DFT results

When the reactant complex of the gas-phase abstraction Ir(acac)(cod) + CH3 → Ir(cyclo[CH2CH2CHCHCH2CHCHCH])(acac) + CH4 (doublet; acac: acetylacetonate, cod: 1,5-cyclooctadiene) is calculated with ωB97X-D3(BJ), the C-H distance (bond that the reaction breaks) is 1.10 Å, the C-H Mayer bond order (bond that the reaction breaks) is 0.94, the C-H distance (bond that the reaction forms) is 2.96 Å and the C-H Mayer bond order (bond that the reaction forms) is 0.00.
When the reactant complex of the gas-phase abstraction Cu(P(CH3)3)(acac) + Cl → Cu(CH3C(O)CHC(CH2)O)(P(CH3)3) + HCl (doublet; acac: acetylacetonate) is calculated with ωB97X-D3(BJ), the C-H distance (bond that the reaction breaks) is 1.10 Å, the C-H Mayer bond order (bond that the reaction breaks) is 0.95, the Cl-H distance (bond that the reaction forms) is 5.12 Å and the Cl-H Mayer bond order (bond that the reaction forms) is 0.00.
When the transition state of the gas-phase abstraction Ni(tmeda)Cl2 + OH → Ni(CH3N(CH2)CH2CH2N(CH3)CH3)Cl2 + H2O (doublet path; tmeda: tetramethylethylenediamine) is calculated with ωB97X-V (remark: spin-contaminated), the C-H distance (breaking bond) is 1.21 Å, the C-H Mayer bond order (breaking bond) is 0.72, the O-H distance (forming bond) is 1.50 Å and the O-H Mayer bond order (forming bond) is 0.24.
When the gas-phase abstraction Sc(Me-amd)3 + H → Sc(CH3NC(CH2)NCH3)(Me-amd)2 + H2 (Me-amd: N,N'-dimethylacetamidinate) is calculated with ωB97X-D3(BJ), the C-H distance (reacting bond in the first reactant) is 1.10 Å, the C-H Mayer bond order (reacting bond in the first reactant) is 0.94, the Hirshfeld charge on the Sc in the first reactant is 0.50 e and the Hirshfeld charge on the C at the reaction site in the first reactant is -0.10 e.
We ran ωB97X-D3(BJ) on the gas-phase abstraction step Al(CH3CH(CH3)O)(CH3)2 + CF3 → Al(CH3CH(CH2)O)(CH3)2 + CHF3 and found that its C-H distance (reacting bond in the first reactant) is 1.10 Å, its C-H Mayer bond order (reacting bond in the first reactant) is 0.97, its Hirshfeld charge on the Al in the first reactant is 0.61 e and its Hirshfeld charge on the C at the reaction site in the first reactant is -0.12 e.
When the transition state of the gas-phase abstraction Mo(PhEt)2 + CH3 → Mo(cyclo[C(CH2CH2)CHCHCHCHCH])(PhEt) + CH4 (doublet path; PhEt: ethylbenzene) is calculated with ωB97X-D3(BJ), the C-H distance (breaking bond) is 1.32 Å, the C-H Mayer bond order (breaking bond) is 0.53, the C-H distance (forming bond) is 1.37 Å and the C-H Mayer bond order (forming bond) is 0.54.
When the reactant complex of the gas-phase abstraction Ni(EtCp)2 + CH3 → Ni(cyclo[C(CHCH3)CHCHCHCH])(EtCp) + CH4 (spin-1/2 state) is calculated with ωB97X-D3(BJ), the C-H distance (bond that the reaction breaks) is 1.10 Å, the C-H Mayer bond order (bond that the reaction breaks) is 0.93, the C-H distance (bond that the reaction forms) is 2.62 Å and the C-H Mayer bond order (bond that the reaction forms) is 0.00.
When the transition state of the gas-phase abstraction Pt(CH3)3Cp + O → Pt(CH2)(CH3)2Cp + OH (reaction path with spin multiplicity 3) is calculated with ωB97X-D3(BJ), the C-H distance (breaking bond) is 1.24 Å, the C-H Mayer bond order (breaking bond) is 0.65, the O-H distance (forming bond) is 1.30 Å and the O-H Mayer bond order (forming bond) is 0.40.